Simulation summary

Calculations on the reaction SiH3CH3* → CH3* + SiH3* on Ni/Si-terminated NiSi(111) precovered with 1.9 dmap per nm² (1.54 nm² cell, dmap: 1-dimethylamino-2-propoxide) with optB88-vdW//rev-vdW-DF2 (remark: the same calculation in rev-vdW-DF2 missed its lab check on clean surfaces' barriers; the layer has a lower arrangement that the search missed; a lower path, on which other bonds change too, may exist) yield a reverse activation barrier from the separately adsorbed products of 3.07 eV and an energy of the activated complex relative to the reactant in the gas phase of 1.47 eV.
With HSE, we obtain for a complex of a substitutional Sn impurity at the In site and an In vacancy defect in bixbyite In$_2$O$_3$ (first In site 6-coordinate by O, mean 2.18 Å, second In site 6-coordinate by O, mean 2.19 Å, spin-only moments 1 μB (charge -1) and 0 μB (charge -2), charge -2 in a higher-lying local minimum) (remark: one charge is never the lowest (negative U); the host also self-traps holes; such energies were too low in their lab check) a vertical photoluminescence energy for hole capture at charge -2 of 0.74 eV.
Calculations on a W atom (in F5W; bonded to 5 F, and to O of the surface) of the adsorbed product of the step O-H* + WF6 → O-WF5* + HF on OH-terminated amorphous Al$_2$O$_3$ (7.2 OH nm⁻²) (coverage 0.90 × 10¹⁴ cm⁻²) with r2SCAN+rVV10 (remark: one small patch, and a learned potential made the glass; the surface is metastable, as it has a lower form; the product may have lower forms) yield a smallest bond length d(W–F) of 1.84 Å, a longest W-F bond distance of 1.91 Å, a length of the W-O bond to the substrate of 1.77 Å and a vertical offset Δz from the highest non-H atom of the pre-adsorption surface of 1.0 Å.
Calculations on an O atom (bonded to 2 Ga and 2 Zn; 2.94 Å from the defect) at interstitial H (charge -1; as H on metal; nearest metals Zn at 1.7 Å, Ga at 1.7 Å, Ga at 2.8 Å, Ga at 3.0 Å and Ga at 3.4 Å) in amorphous Ga-Zn oxide (Ga:Zn = 2:1) with LAK on r2SCAN geometries (remark: such values missed their lab check; a learned potential made the glass; usually not the lowest form at this charge) yield a C_Q (e²qQ/h) of ¹⁷O of 2.42 MHz.
Calculations on a supported Mn6 cluster on low-cristobalite SiO$_2$(101) covered with OSiMe3 at 2.4 groups/nm² and OH at 2.4 groups/nm² (most favorable adsorption geometry found, cluster unreacted with the surface) with r2SCAN+rVV10 (remark: this method missed its lab check; may include a change of the surface itself; an atom lies within the surface; rests on an intact structure that is metastable against reacting with the surface; its magnetic state differs between methods) yield a cluster binding energy per atom with respect to atoms in vacuum (> 0 if bound) of 1.46 eV, a fragmentation energy, N → 4 + 2 atoms, both fragments adsorbed of 2.63 eV and a fragmentation energy, N → 3 + 3 atoms, both fragments adsorbed of 3.04 eV.
With r²SCAN, we obtain for a substitutional Zn impurity at the Al site in ordered Ga$_{0.75}$Al$_{0.25}$P [P$\bar{4}$3m] (alloy with ordered site occupancies) a QTAIM charge of the Zn atom with the defect in the -1 charge state of 0.65 e.
With ωB97M-V/SMD//B3LYP-D4, we obtain for the aqueous cleavage of the Ge-Ge bond of GeH3-GeH3 (a cluster model of germanium) by F⁻ with NH4⁺ (direct reaction with 1 M pre-associated etchant without forming an adduct, 3 extra explicit solvent waters) (remark: this method missed its lab check; ωB97M-V's barriers for Ge and SiGe are far above those from measured etch rates) a gas-phase electronic contribution to ΔG‡ at 25 °C of 118.9 kJ/mol, an implicit solvation term in ΔG‡ (25 °C) of -7.8 kJ/mol, a zero-point component ΔE$_{ZPE}$ of the Gibbs activation energy at 25 °C of -7.9 kJ/mol, a thermal enthalpy part of the Gibbs energy barrier at 25 °C of 1.3 kJ/mol and an entropic contribution (−TΔS‡) to the Gibbs free energy of activation at 25 °C of 45.6 kJ/mol.
With r2SCAN+rVV10, we obtain for the ligand transfer F* + Ti(NMe2)4 → NMe2* + TiF(NMe2)3, which hands NMe2 to a top Li atom (originally bonded to 5 F) on (100)-oriented LiF surface (cell area 1.18 nm²) (remark: not checked against measurements) an E$_{ads}$ before reaction (negative = bound) of -0.59 eV, a ΔE$_r$ from isolated reactants to desorbed products of 1.69 eV, a reaction energy with products still adsorbed, relative to the separated reactants of 1.41 eV and a desorption energy of the volatile product of 0.29 eV.